First-principles data

Formula; Symmetry; Method; Mass density [g/cm^3]; Mean NN distance [Å]; Length of lattice vector a [Å]; Lattice parameter b [Å]; Unit-cell edge length c [Å]; Angle β between the conventional lattice vectors a and c [°]
Mo5NbW; Pm, #6; r2SCAN; 11.21; 2.725; 6.921; 4.487; 7.777; 111.9